Simulation summary

DFT-PBEsol gives the (10-11) surface of RhCo4 (R-3m) (4.4 Å film) a net magnetic moment μ of 1.56 Bohr magnetons per atom.

DFT-PBEsol predicts that a (001) film of Cr3Co (about 8 Å thick ({110} on the underlying cubic axes), with Fe for the outermost Co) (remark: doubtful) has a net magnetic moment μ of 0.30 Bohr magnetons per atom.

DFT-PBEsol predicts that Mn2CrGeN (I4/mcm) (remark: doubtful) has a net magnetic moment μ of 0.19 Bohr magnetons per atom.

DFT-r2SCAN gives KLi2NiO2 (potassium lithium nickel oxide) (I4/mmm) a net magnetic moment μ of 0.17 Bohr magnetons per atom.

HSE03 gives the (110) surface plane of ScCo intermetallic (Pm-3m) (6.5 Å thick) (remark: doubtful) a net magnetic moment μ of 0.36 Bohr magnetons per atom.

MS1 predicts that the (001) surface of NaFeGe2O6 (C2/c) (5.3 Å film) (remark: not the ground state) has a net magnetic moment μ of 0.50 Bohr magnetons per atom.

vdW-DF2 predicts that a (010) surface slab of Pt5Ni intermetallic (around 12 Å in thickness) has a net magnetic moment μ of 0.22 Bohr magnetons per atom.

DFT-PBEsol gives the (11-20) surface plane of CoNiCu2 intermetallic (R3m) (7.4 Å thick) a net magnetic moment μ of 0.58 Bohr magnetons per atom.

DFT-PBEsol gives the (100) surface plane of UCoP2 (uranium cobalt phosphide) (P4/nmm) (3.7 Å thick) a net magnetic moment μ of 0.45 Bohr magnetons per atom.

vdW-DF-cx gives Fe5Ge (iron germanide) (P-3m1) a net magnetic moment μ of 1.65 Bohr magnetons per atom.

LDA+U predicts that the (110) surface of Ag2MnCr2S6 (C2/m) (10.1 Å film) has a net magnetic moment μ of 0.82 Bohr magnetons per atom.

DFT-PBEsol gives FePtMn3Ni3 (Pm) (remark: doubtful: the cells may differ in a second way, such as a distortion that only some of them made, so their differences needn't come from the stated change) a net magnetic moment μ of 1.59 Bohr magnetons per atom.